Calculations on Lu6Ni2Sn(101) surface (space group Immm) (non-spin-polarized) with PBEsol yield an E_surf of 1.29 J/m2.
Calculations on LaMoO4(010) surface (space group C2/c) with r2SCAN yield an E_surf of 0.72 J/m2.
Calculations on α-GeSe(201) surface (space group Pnma) with r2SCAN+rVV10 yield an E_surf of 0.34 J/m2.
With r2SCAN, we obtain for Ti5Te4(110) surface (space group I4/m) an E_surf of 0.31 J/m2.
With r2SCAN, we obtain for the (001) surface of TaCo2Al5 (space group I4/mmm) (no spin) an E_surf of 2.17 J/m2.
Calculations on HfCuGa(10-13) surface (space group P6_3mc) with r2SCAN yield an E_surf of 2.07 J/m2.
Calculations on Nb6Sn5(011) surface (space group Immm) with r2SCAN yield an E_surf of 1.57 J/m2.
Calculations on MnNi6Al(110) surface (space group Fm-3m) with r2SCAN yield an E_surf of 2.44 J/m2.
With r2SCAN, we obtain for Sr5Cr3F19(211) surface (space group P1) (remark: may be polar) an E_surf of 0.59 J/m2.
With r2SCAN, we obtain for Na2BaMg(PO4)2(01-12) surface (space group P-3) an E_surf of 0.74 J/m2.
With r2SCAN, we obtain for PrMnO4(310) surface (space group I4_1/amd) an E_surf of 0.70 J/m2.
With r2SCAN, we obtain for CaPrNi2O6(100) surface (space group Pmn2_1) an E_surf of 1.36 J/m2.